Calculated properties

HISS run on α-aluminium oxide, Mo_i, spin-polarized, total moment 2 μB at charge state +2 and 1 μB at charge state +1 (remark: such barriers missed their lab check, and real ones can be far lower) finished: Marcus barrier for electron capture in charge state +2 = 1.26 eV
HISS run on cadmium telluride (CdTe), Sb_Cd, spin-polarized, total moment 0 μB at charge state +1 and 1 μB at charge state 0 (remark: other motions may carry the capture; one vibration describes it poorly; from an extrapolated curve; such barriers missed their lab check, and real ones can be far lower) finished: Marcus activation energy for hole capture by the defect in charge state 0 = 0.14 eV
HISS run on monoclinic hafnium dioxide [P21/c], In_Hf–Lu_Hf, spin-polarized, total moment 0 μB at charge state 0 and 1 μB at charge state -1 (remark: one charge is never the lowest (negative U); the carrier changes its orbital on the way; one vibration describes it poorly; the host also self-traps holes; from an extrapolated curve; such barriers missed their lab check, and real ones can be far lower) finished: Marcus activation energy for hole capture by the defect in charge state -1 = 0.22 eV
DD-r²SCAN run on CuAu-type InGaAs2, Pd_Ga, spin-polarized, total moment 0 μB at charge state +1 and 1 μB at charge state 0 (remark: such barriers missed their lab check, and real ones can be far lower) finished: Marcus barrier for electron capture in charge state +1 = 1.31 eV, classical hole trapping barrier from configuration-coordinate potential energy curves, defect charge 0 before capture = 0.02 eV, Marcus activation energy for hole capture by the defect in charge state 0 = 0.02 eV
HISS run on alpha-quartz SiO2 [P3221], As on Si's site next to Zr on Si's site, net spin 0 μB at charge +1 and 1 μB at charge 0 (remark: one charge is never the lowest (negative U); other motions may carry the capture; one vibration describes it poorly; such barriers missed their lab check, and real ones can be far lower) finished: Marcus barrier for electron capture in charge state +1 = 0.03 eV
DD-r²SCAN run on gallium(III) arsenide (GaAs), O_As–V_As, total spin moment of 0 μB in the +2 charge state and 1 μB in the +1 charge state, with a metastable structure in the +2 charge state (remark: one charge is never the lowest (negative U); one vibration describes it poorly; such barriers missed their lab check, and real ones can be far lower) finished: Marcus barrier for electron capture in charge state +2 = 0.12 eV, classical hole trapping barrier from configuration-coordinate potential energy curves, defect charge +1 before capture = 0.01 eV, Marcus activation energy for hole capture by the defect in charge state +1 = 0.00 eV
DD-r²SCAN run on A-lanthanum(III) oxide, N_O, total spin moment of 0 μB in the +1 charge state and 1 μB in the 0 charge state, with a metastable structure in the +1 charge state (remark: one charge is never the lowest (negative U); a lower electronic state was found; the carrier changes its orbital on the way; one vibration describes it poorly; the host also self-traps holes; such barriers missed their lab check, and real ones can be far lower) finished: Marcus activation energy for hole capture by the defect in charge state 0 = 0.13 eV
DD-r²SCAN run on silicon (Si), Pt_Si–S_Si, spin-polarized, total moment 0 μB at charge state +2 and 1 μB at charge state +1 (remark: the carrier changes its orbital on the way; such barriers missed their lab check, and real ones can be far lower) finished: Marcus barrier for electron capture in charge state +2 = 1.28 eV, classical hole trapping barrier from configuration-coordinate potential energy curves, defect charge +1 before capture = 0.05 eV, Marcus activation energy for hole capture by the defect in charge state +1 = 0.05 eV
DFT (r2SCAN) run on wurtzite beryllia [P63mc], Li_Be, spin-polarized, total moment 2 μB at charge state +1 and 1 μB at charge state 0 (remark: one charge would lose its carrier to a band; depends on the cell's size; from an extrapolated curve; such barriers missed their lab check, and real ones can be far lower) finished: Marcus activation energy for hole capture by the defect in charge state 0 = 0.20 eV
HISS run on zinc(II) selenide (ZnSe), Se_Zn, spin-polarized, total moment 1 μB at charge state +1 and 0 μB at charge state 0 (remark: such barriers missed their lab check, and real ones can be far lower) finished: Marcus barrier for electron capture in charge state +1 = 1.44 eV, Marcus activation energy for hole capture by the defect in charge state 0 = 0.01 eV
DD-r²SCAN run on gallium(III) phosphide (GaP), Ir_Ga, total spin moment of 0 μB in the 0 charge state and 1 μB in the -1 charge state, with a metastable structure in the -1 charge state (remark: the spin is unsure; a lower electronic state was found; such barriers missed their lab check, and real ones can be far lower) finished: Marcus barrier for electron capture in charge state 0 = 0.96 eV, Marcus activation energy for hole capture by the defect in charge state -1 = 1.31 eV
hybrid DFT (HSE06) run on wurtzite AlN [P63mc], Al on N's site, net spin 3 μB at charge +1 and 2 μB at charge 0 (remark: the carrier changes its orbital on the way; such barriers missed their lab check, and real ones can be far lower) finished: Marcus barrier for electron capture in charge state +1 = 0.55 eV, Marcus activation energy for hole capture by the defect in charge state 0 = 2.46 eV
DD-r²SCAN run on beta-silicon carbide, F_C, spin-polarized, total moment 1 μB at charge state +2 and 0 μB at charge state +1 (remark: other motions may carry the capture; one vibration describes it poorly; such barriers missed their lab check, and real ones can be far lower) finished: Marcus barrier for electron capture in charge state +2 = 0.08 eV
HISS run on aluminum arsenide (AlAs), Al_As, spin-polarized, total moment 3 μB at charge state +1 and 2 μB at charge state 0 (remark: the carrier changes its orbital on the way; such barriers missed their lab check, and real ones can be far lower) finished: Marcus barrier for electron capture in charge state +1 = 0.87 eV, classical hole trapping barrier from configuration-coordinate potential energy curves, defect charge 0 before capture = 0.39 eV, Marcus activation energy for hole capture by the defect in charge state 0 = 0.26 eV
HISS run on bixbyite indium sesquioxide [Ia-3], Mo_In–V_In, 6-fold O-coordinated In site (mean distance 2.18 Å) and 6-fold O-coordinated In site (mean distance 2.19 Å), total magnetic moment 1 μB for q = +1 and 0 μB for q = 0 (remark: one charge is never the lowest (negative U); the host also self-traps holes; such barriers missed their lab check, and real ones can be far lower) finished: Marcus activation energy for hole capture by the defect in charge state 0 = 0.02 eV
DFT (r2SCAN) run on cubic Y2O3 [Ia-3], Zr on Y's site, on the Y site with 6 O neighbours at a mean 2.28 Å, net spin 0 μB at charge +1 and 1 μB at charge 0, in a metastable form at charge +1 (remark: the host also self-traps holes; from an extrapolated curve; such barriers missed their lab check, and real ones can be far lower) finished: Marcus activation energy for hole capture by the defect in charge state 0 = 2.17 eV
hybrid DFT (HSE06) run on tetragonal strontium titanium oxide, Os_Ti, spin-polarized, total moment 3 μB at charge state +1 and 2 μB at charge state 0 (remark: the carrier changes its orbital on the way; depends on the cell's size; may include a distortion of the host itself; such barriers missed their lab check, and real ones can be far lower) finished: Marcus barrier for electron capture in charge state +1 = 0.00 eV, classical hole trapping barrier from configuration-coordinate potential energy curves, defect charge 0 before capture = 0.94 eV, Marcus activation energy for hole capture by the defect in charge state 0 = 0.93 eV
DD-r²SCAN run on monoclinic zirconium oxide, Tc_Zr, total spin moment of 2 μB in the -3 charge state and 1 μB in the -4 charge state, with a metastable structure in the -3 charge state (remark: one charge is never the lowest (negative U); the carrier changes its orbital on the way; one vibration describes it poorly; such barriers missed their lab check, and real ones can be far lower) finished: Marcus barrier for electron capture in charge state -3 = 0.05 eV
DD-r²SCAN run on rutile TiO2 [P42/mnm], Mn on Ti's site, net spin 3 μB at charge 0 and 4 μB at charge -1 (remark: depends on the cell's size; such barriers missed their lab check, and real ones can be far lower) finished: Marcus barrier for electron capture in charge state 0 = 0.11 eV
DFT (r2SCAN) run on β-Si3N4 [P63/m], O on N's site next to a vacancy of N, on the N site with 3 Si neighbours at a mean 1.73 Å and the N site with 3 Si neighbours at a mean 1.74 Å, net spin 0 μB at charge +2 and 1 μB at charge +1, in a metastable form at charge +1 (remark: one charge is never the lowest (negative U); the pair isn't bound at some charges; such barriers missed their lab check, and real ones can be far lower) finished: Marcus barrier for electron capture in charge state +2 = 0.79 eV, classical hole trapping barrier from configuration-coordinate potential energy curves, defect charge +1 before capture = 0.79 eV, Marcus activation energy for hole capture by the defect in charge state +1 = 0.70 eV
DD-r²SCAN run on HZO (HfZrO4) [Pc], Mg_Hf–H_i, total spin moment of 1 μB in the 0 charge state and 0 μB in the -1 charge state, with a metastable structure in the 0 charge state (remark: one charge is never the lowest (negative U); from an extrapolated curve; such barriers missed their lab check, and real ones can be far lower) finished: Marcus barrier for electron capture in charge state 0 = 2.32 eV
HISS run on IGZO (InGaZnO4) [P2/m], O_i–O_i, cation-ordered cell, M = 0 μB at charge 0, M = 1 μB at charge -1, metastable structure in charge state 0 (remark: a lower electronic state was found; it has rearranged away from the named sites; one charge is never the lowest (negative U); the pair isn't bound at some charges; one vibration describes it poorly; from an extrapolated curve; such barriers missed their lab check, and real ones can be far lower) finished: Marcus barrier for electron capture in charge state 0 = 0.59 eV, Marcus activation energy for hole capture by the defect in charge state -1 = 0.10 eV
DD-r²SCAN run on gallium(III) nitride (GaN), Ge_Ga–V_Ga, spin-polarized, total moment 3 μB at charge state +1 and 2 μB at charge state 0 (remark: the spin is unsure; the carrier changes its orbital on the way; such barriers missed their lab check, and real ones can be far lower) finished: Marcus barrier for electron capture in charge state +1 = 1.39 eV, Marcus activation energy for hole capture by the defect in charge state 0 = 0.19 eV
hybrid DFT (HSE06) run on C [Fd-3m], Be on C's site next to O on C's site, net spin 0 μB at charge 0 and 1 μB at charge -1 (remark: other motions may carry the capture; the carrier changes its orbital on the way; such barriers missed their lab check, and real ones can be far lower) finished: Marcus barrier for electron capture in charge state 0 = 0.97 eV, Marcus activation energy for hole capture by the defect in charge state -1 = 0.37 eV